| compound | case | theory | remark | segregation energy at the most favourable site relative to the corresponding bulk Al3Sc site, negative if bound [eV] |
|---|---|---|---|---|
| Si substituting for Sc at the Σ11 (113)[1-10] symmetric tilt grain boundary in L12 Al3Sc | 0.9 solute atoms per nm² | DFT (PBEsol) | not checked against measurements | -1.17 |